Computed values

amorphous indium gallium zinc oxide with an atomic ratio of In:Ga:Zn = 3:1:2, O atom (bonded to 2 In and 1 Ga; 3.99 Å from the defect) at an O vacancy (charge 0; the missing O was bonded to 3 In and 1 Zn; nearest metals Zn at 1.6 Å, In at 1.9 Å, In at 2.5 Å, In at 2.9 Å and In at 3.1 Å) / LAK on r²SCAN geometries (remark: such values missed their lab check; a learned potential made the glass; it may ionize in a larger cell) / quadrupole coupling C_Q of ¹⁷O 5.08 MHz
reaction of the F⁻ anion with the silicon nitride model compound Si(OH)3-NHSiH3 to break the Si–N bond under aqueous conditions, 1 further explicit water, etchant at 1 mol/L, associative path / ωB97M-V/SMD//B3LYP-D4 (remark: this method missed its lab check; with so few waters the separated reactants lie too high, so the etchant seems too reactive; ωB97M-V's Si-N barriers are far below those from measured etch rates) / gas-phase electronic part of the Gibbs energy barrier at 25 °C 75.0 kJ/mol / continuum solvation part of the Gibbs energy barrier at 25 °C -31.6 kJ/mol / zero-point part of the Gibbs energy barrier at 25 °C 0.4 kJ/mol / thermal enthalpy part of the Gibbs energy barrier at 25 °C -3.0 kJ/mol / entropic (-TΔS) part of the Gibbs energy barrier at 25 °C 6.9 kJ/mol
the reaction Co(CH3CH(CH2)NC(CH3)NCH(CH3)CH3)(iPr-amd)* → Co(iPr-amd)* + CH3CH(CH2)NC(CH3)NCH(CH3)CH3* on Co(0001), iPr-amd: N,N'-diisopropylacetamidinate / rev-vdW-DF2 (remark: this method puts whole depositions too far uphill) / reaction energy (each species adsorbed separately) -0.18 eV
α-quartz O2Si (P3221), complex formed by a Ge substitutional on Si and H at an interstitial site (Ge_{Si}–H_{i}), charge 0, spin 1/2, about C1 symmetry, nucleus: O with 1 Si at 1.62 Å and 1 Ge at 1.76 Å, 1.76 Å from the atom with the most spin / HSE06 (remark: this charge is never the stable one) / isotropic ¹⁷O hyperfine coupling a -52.8 MHz / axial ¹⁷O hyperfine coupling b (A∥ = a + 2b) -21.3 MHz / quadrupole coupling eQVzz/h of ¹⁷O -5.55 MHz / field-gradient asymmetry η 0.66 / net spin on the atom (in its Voronoi cell) 0.119 electrons / net s spin on the atom (in its PAW sphere) 0.007 electrons
Pt(MeCp)Me3 adsorbed on β-Si3N4(0001) with 6.0 OH and 6.0 NH per nm², 0.67 intact molecules per nm² / rev-vdW-DF2//r²SCAN+rVV10 (remark: not checked against measurements; the surface is metastable, as it has a lower form) / adsorption energy (negative if bound) -0.55 eV
non-crystalline Ga-Zn oxide of metal composition Ga:Zn = 2:1, O atom (bonded to 2 Ga and 1 Zn at 1.85 to 1.94 Å), non-defective cell, melt-quench realization 1 / r2SCAN (remark: such values missed their lab check; a learned potential made the glass) / quadrupole coupling C_Q of ¹⁷O 5.71 MHz / field-gradient asymmetry η 0.75
InGaZnO4 in the amorphous phase, Zn atom (neighbours O at 1.94, 1.94, 1.95 and 1.98 Å; nearest metal Zn at 3.03 Å; 2.07 Å from the defect) at an O vacancy (charge +2; the missing O was bonded to 1 In, 1 Ga and 1 Zn; nearest metals In at 1.7 Å, Zn at 2.1 Å, Zn at 3.0 Å, Ga at 3.1 Å and Ga at 3.4 Å) / HSE06 ΔSCF on r²SCAN geometries (remark: not checked against measurements; a learned potential made the glass; includes a lasting rearrangement of the glass; without the cell's charged background, about 0.2 eV higher per unit of positive charge) / core-level Zn 2p binding-energy shift (relative to its element's mean in the defect-free film) -0.75 eV
adsorbate-free Ru(0001), O atom (in CH2O; bonded to C, and to 2 Ru of the surface) of the adsorbed product of the step OMe* → H2C=O* + H* (earlier: OMe is adsorbed alone), adsorbate coverage of 0.99 per nm² / r²SCAN on r²SCAN+rVV10 geometries (remark: the product may have lower forms) / Bader charge of O (ground state) -1.01 e / Bader charge of O (with the core hole, counting its charge) -0.70 e / adsorbate's gain of Bader electrons with the core hole (which overstates the charge transfer) 0.74
Zr at the coincidence interface of Cu(111) with Ta-terminated WC-type TaN(0001), one solute atom per 0.66 nm², matched at 4:3 surface cells, rotated by 30°, TaN strained by -0.6% and -0.6% / PBEsol (remark: the same calculation in r2SCAN missed its lab check; an idealized interface, with no sites tried inside the TaN; the conductor would break within itself first) / Rice-Wang change in the work of separation per solute atom (negative if embrittling) (solute on the Cu fracture surface) -0.12 eV
wurtzite GaN doped with Hf (12.5% of cation sites), charge-compensated by cation vacancies (4.17% of cation sites), σ = 0, single SQS configuration, Ga40Hf6N48 / r2SCAN (remark: not checked against measurements) / electromechanical coupling kt² 4.3 %
Cu (Fm-3m), free-standing (111) nanofilm (thickness 1.86 nm), 9 atomic layers thick, top surface covered by an ordered oxygen overlayer at 9 atoms nm⁻² / RPBE on rescaled r²SCAN geometries (remark: functionals differ widely on its moments) / largest atomic magnetic moment 0.00 μB
otherwise H-terminated Si(001)-2×1, band of the Si-Cl stretch of Cl bonded to Si (2 modes per cell) at the reacting site after the step SiH2Cl2(g) → SiH2Cl* + Cl* (at the two atoms of one dimer (bare Si and bare Sn)), A_cell = 2.4 nm² / r²SCAN+rVV10 (remark: the product may have lower forms) / harmonic wavenumber of the band's lowest mode 518 cm-1 / harmonic wavenumber of the band's highest mode 534 cm-1